Computed values

1. α-quartz SiO<sub>2</sub> (space group P3<sub>2</sub>21), O self-interstitial next to Sn at the Si position, charge +2, spin 1, about C1 symmetry, nucleus: O with 2 Si at 1.57 to 1.65 Å, 3.43 Å from the atom with the most spin: r²SCAN on HSE06 geometries (remark: in a test radical the isotropic part was over 25% off the all-electron value) ¹⁷O Fermi contact term -4.63 MHz, ¹⁷O anisotropic hfi parameter (A∥ − a)/2 -1.96 MHz
2. gaseous AlBr3, name: aluminium tribromide: ωB97M-V//ωB97X-D3(BJ) (remark: not checked against measurements) electron affinity (vertical) 0.25 eV, adiabatic electron affinity EA_ad 1.44 eV, vertical electron detachment energy of the anion 2.60 eV
3. vapor-phase conversion of PtCl2(CO) into Pt(C2H5)Cl2I(CO) via CH3CH2I oxidative addition: transition-state theory with Eckart tunneling on ωB97M-V//ωB97X-D3(BJ) (remark: this method missed its lab check on rates; may be far slower at low pressure; the pair may be trapped as a complex; backside and radical paths weren't searched) log10(k<sub>∞</sub>/cm³ molecule⁻¹ s⁻¹) at 100 °C -16.2, log10(k<sub>∞</sub>/cm³ molecule⁻¹ s⁻¹) at 200 °C -15.9, log10(k<sub>∞</sub>/cm³ molecule⁻¹ s⁻¹) at 300 °C -15.7, log10(k<sub>∞</sub>/cm³ molecule⁻¹ s⁻¹) at 400 °C -15.6
4. free pair of neutral boron and tungsten atoms, lowest electronic state found, relative to the separated-atom limit: scalar-relativistic Hartree-Fock (remark: not checked against measurements; lacks spin-orbit coupling, which matters here) interatomic potential energy U(r) at r = 1.3 Å 10.46 eV, interatomic potential energy U(r) at r = 1.4 Å 6.393 eV, interatomic potential energy U(r) at r = 1.5 Å 3.720 eV, interatomic potential energy U(r) at r = 1.6 Å 2.076 eV, interatomic potential energy U(r) at r = 1.8 Å 0.027 eV
5. C<sub>2</sub>H<sub>4</sub> on Si-terminated tetragonal MoSi<sub>2</sub>(112): RPBE//rev-vdW-DF2 (remark: the same calculation in rev-vdW-DF2 missed its lab check) adsorption energy, with more negative values meaning stronger binding -0.71 eV, formation energy referenced to gas-phase CH<sub>4</sub> and H<sub>2</sub> 1.71 eV
6. hydroxylated monoclinic HfO<sub>2</sub>(-111) surface (2.3 terminal OH/nm², 2.3 bridging OH/nm²), surface O atom (bonded to 2 Hf, and to Hf of the adsorbate; 0.6 Å below the adsorbate-free surface's top heavy atom) beside the adsorbed product of the step O-HfBr3* + H2O → O-HfBr2(OH)* + HBr (earlier: HfBr4 binds at O-H and loses Br as HBr), θ = 0.76 nm⁻²: r²SCAN ΔSCF on r²SCAN+rVV10 geometries (remark: its lab check passed, but had no case like this; the product may have lower forms) O 1s binding energy (referenced to the vacuum level of the adsorbate-free surface, calibrated to one measured line) 535.33 eV, binding energy offset of the oxygen 1s photoemission peak from the substrate's own peak 0.12 eV, O 1s CLS in the initial-state approximation, relative to the substrate peak 0.05 eV, final-state contribution to the O 1s core-level shift relative to the substrate peak 0.07 eV
7. the aqueous cleavage of the Ge-Si bond of GeH(GeH3)2-SiH3 (a cluster model of SiGe) by HF2⁻, 3 further explicit waters, etchant at 1 mol/L, direct path with no adduct: LC-ωPBE-D3(BJ)/SMD//B3LYP-D4 (remark: this method missed its lab check; the change with temperature is unreliable; ωB97M-V's barriers for Ge and SiGe are far above those from measured etch rates) lg(k/s⁻¹) per bond from Eyring theory at 80 °C and c(etchant) = 1 mol/L -17.3
8. clean copper (111) surface, tetrakis(ethylmethylamido)hafnium adsorbed on a full inhibitor layer of pyridine (bound by pyridine → C5H4N* + ½ H2; 4.7 per nm²), 1.48 nm² surface unit cell, gas-phase pressure of 10 Pa: transition-state theory on optB88-vdW//r²SCAN+rVV10 (remark: not checked against measurements; with estimated vibrations) log10 θ<sub>mol</sub>,eq (fractional, non-reactive) at 250 °C -8.3
9. the reaction Ir(EtCp)(cod)* + O* → Ir(EtCp)* + cyclo[CH(O)CH2CH2CHCHCH2CH2CH]* on Ir(111), cod: 1,5-cyclooctadiene: r²SCAN+rVV10//rev-vdW-DF2 (remark: the same calculation in rev-vdW-DF2 missed its lab check; the path may rise further; only an estimate, as no saddle converged) E<sub>TS</sub> − E<sub>IS</sub>, with the reactants adsorbed separately as the initial state 0.23 eV
10. bromellite (BeO), B at the Be position, defects of charge +1 at 1×10²⁰ cm⁻³, no scattering by free electrons or holes, mean over crystal directions: r²SCAN + T-matrix and Boltzmann transport (remark: this method missed its lab check on dopants that give free carriers) lattice thermal conductivity κ<sub>L</sub> at 300 K in the mass-only approximation for defect scattering 350 W/mK
11. initially bare Rh(111), after adsorbing 8.0 H per nm², removal of one surface atom as Rh(g), 0.75 nm² cell: rev-vdW-DF2//r²SCAN+rVV10 (remark: not checked against measurements; an upper bound; its electronic state is in doubt; r2SCAN+rVV10's magnetism here may be an artefact) ΔE<sub>removal</sub> at the most favorable site found, with any ligands drawn from the surface 7.30 eV
12. Nb3B3C (space group Cmcm), r2SCAN structure, axes c < a < b: LAK + Boltzmann transport with a constant mean free path (remark: the same calculation in r2SCAN missed its lab check; so anisotropic that a polycrystal's value can lie far from the mean) ordinary low-field Hall coefficient R<sub>H</sub> for B ∥ a at 295 K (negative for electrons) -6.54 ×10⁻¹⁰ m³/C, normal Hall coefficient at 295 K (low field along b, negative for n-type conduction) -1.49 ×10⁻¹⁰ m³/C, low-field ordinary R<sub>H</sub> (295 K, H ∥ c) -5.79 ×10⁻¹⁰ m³/C, ordinary R<sub>H</sub> at 295 K (low-field limit, directional average, negative if electron-like) -4.61 ×10⁻¹⁰ m³/C